Simulation summary

Task: estimate the DFT-r2SCAN result for rhombohedral Ca2Pd3Zn (#166).
Answer: phonon-limited resistivity at 300 K 10.0 μΩ cm

Q: What does DFT-PBEsol give for rhombohedral BaCuSn2 (#166)?
A: The phonon-limited resistivity at 300 K is 22.8 μΩ cm.

Task: estimate the DFT-PBEsol result for trigonal PdCuSb2 (#164).
Answer: phonon-limited resistivity at 300 K 12.1 μΩ cm

Q: What does DFT-PBEsol give for tetragonal Zr4CN (#119)?
A: The phonon-limited resistivity at 300 K is 26.7 μΩ cm.

Q: What does DFT-PBEsol give for tetragonal IrPd2NiGe2 (#115)?
A: The phonon-limited resistivity at 300 K is 20.9 μΩ cm.

Q: What does DFT-r2SCAN give for rhombohedral Pd3Te2 (#155)?
A: The phonon-limited resistivity at 300 K is 18.0 μΩ cm.

Q: What does DFT-r2SCAN give for tetragonal BaCaMg (#107)?
A: The phonon-limited resistivity at 300 K is 46.9 μΩ cm.

Q: What does DFT-r2SCAN give for WTi3N4 (Cmm2) (remark: doubtful)?
A: The phonon-limited resistivity at 300 K is 60.1 μΩ cm.